Computed values

| compound | space group | case | functional | result |
|---|---|---|---|---|
| ZrN | Fm-3m | Sc diffusion via vacancies, substitutional on the Zr site, paired with V_Zr | r2SCAN | scandium Bader net charge in the minimum-energy state 1.79 e; Sc magnetic moment in the lowest-energy configuration 0 Bohr magnetons; defect-induced volume change upon relaxation, lowest-energy state -4.6 Å^3; d_min(Sc-N) in the lowest-energy configuration 2.22 Å |
| cubic Sc2O3 | - | Va(O)-Al(Sc) complex, charge +2, on the Sc site with 6 O at 2.08 to 2.16 Å, atom: Sc with 5 O at 1.97 to 2.10 Å, 2.3 Å from the defect | r2SCAN | QTAIM atomic charge of Sc in the ground state 2.03 e; Bader charge difference Δq of Sc (defective minus pristine crystal) -0.05 e |
| monoclinic HfO2 | - | Si(Hf)-Sc(Hf) complex, charge -1, atom: Sc with 7 O at 2.03 to 2.28 Å, part of the defect | r2SCAN | QTAIM atomic charge of Sc in the ground state 2.11 e |
| Ta5N6 | P63/mcm | interstitial Sc (Sc(i)) diffusion | r2SCAN | Bader charge on Sc at the saddle point 1.80 e; magnetic moment of Sc at the transition state 0 Bohr magnetons; transition-state relaxation volume 14.9 Å^3; shortest Sc-N interatomic distance at the saddle point 1.94 Å |
| TiSi | Pnma | Sc diffusion via vacancies, substituting for Ti, with an Ti vacancy partner, cell setting b < c < a | r2SCAN | scandium Bader net charge in the minimum-energy state 1.43 e; Sc magnetic moment in the lowest-energy configuration 0 Bohr magnetons; defect-induced volume change upon relaxation, lowest-energy state 4.2 Å^3; d_min(Sc-Si) in the lowest-energy configuration 2.61 Å; d_min(Sc-Ti) in the lowest-energy configuration 3.22 Å |
| HfN | Fm-3m | Sc substituting for Hf at the cation-centred (111) coherent twin boundary | r2SCAN | Bader charge of Sc at the site nearest the fault plane 1.63 e; dNN(Sc), site closest to fault plane 2.331 Å; Bader charge of Sc far from the fault 1.73 e; distance between Sc and its closest neighboring atom, far from the fault 2.259 Å; relaxation volume far from the fault -0.8 Å^3 |